First-principles data

When AgAu3In4N4I4 [C2, no. 5] is calculated with DFT-PBE, the mean distance from Ag to its 2 nearest neighbours is 2.181 Å and the mean distance from Au to its 2 nearest neighbours is 2.102 Å.

When Ru$_{2}$Si (100) [Pnma] (7.9 Å film) is calculated with DFT-r2SCAN, the work function is 4.5 eV.

We ran PBE+D4 on wurtzite zinc oxide (10$\bar{1}$0) (11.4 Å film) (remark: doubtful: it includes the strain energy of another functional's geometry) and found that its surface energy is 1.1 J/m².

When the (11-20) surface of Si2CGe [R3m] (7.0 Å film) is calculated with PBE+D3(BJ), the work function is 4.5 eV.

We ran DFT-r2SCAN on In2AlAs3 [I-4m2] and found that its computed smallest direct gap is 0.785 eV.

We ran MACE-MPA-0 (machine-learned potential) on a sheet of SnHfO3 [R-3] (1 layer) (remark: doubtful: it includes the strain energy of another functional's geometry) and found that its formation energy is -2.7 eV per atom.

When Sn$_{8}$CuAu (010) [C222] (11.8 Å film) is calculated with RPBE, the surface energy is 0.3 J/m².

When InAl$_{2}$B$_{3}$N$_{6}$ [P31m] is calculated with DFT-PBEsol, the electron effective mass is 0.59 electron masses.

When PtAg$_{3}$ (111) [Pm$\bar{3}$m] (4.6 Å film) is calculated with DFT (LDA) (remark: doubtful), the density of states within about 0.2 eV of the Fermi level is 0.402 states/eV per atom.

When the (010) surface of Li3AuS2 [Ibam] (16.9 Å film) is calculated with PET-OMAD-S (machine-learned potential), the surface energy is 0.6 J/m².

We ran DFT-PBE on a neutral magnesium interstitial (Mg$_{i}$) in magnesium chloride [P4$_{2}$/mnm] (under -1% of biaxial strain in the (001) plane, 24-atom cell, Mg-rich) and found that its formation energy is 3.0 eV.

We ran DFT-PBEsol on Cr$_{2}$Mg$_{2}$P$_{2}$BrCl [Cmm2] and found that its density is 2.944 g/cm³, its mean distance to the nearest neighbour is 2.424 Å, its mean distance from Br to its 4 nearest neighbours is 2.659 Å and its mean distance from Cl to its 4 nearest neighbours is 2.543 Å.

When a neutral aluminum-on-arsenic antisite (AlAs) (site 2 of 2) in ordered AlP$_{0.4}$As$_{0.6}$ [Imm2] (30-atom cell) is calculated with PBE0 (remark: doubtful: the moment doesn't fit the electron count, so bands are partly filled on this k-mesh), the computed widest gap near the Fermi level is 0.556 eV, the computed gap between filled and empty levels is 0.000 eV, the net spin moment of the cell is 1 μB and the largest spin moment on one atom is 0.084 μB.

When AlGaInAs$_{3}$ [P3m1] is calculated with DFT (LDA), the lowest optical phonon at the zone centre (negative if imaginary) is 44.56 cm⁻¹.

We ran PW91 on the (001) surface of anatase HfO2 [I41/amd] (5.3 Å film) and found that its electron affinity is 2.2 eV. Experiment gives HfO2 (phase not stated) an electron affinity of 2.7 eV.

When a slab cut parallel to the (110) plane of gallium arsenide (about 10 Å thick, with Sb for the outermost As) is calculated with DFT-PBE, the electron affinity is 4.1 eV.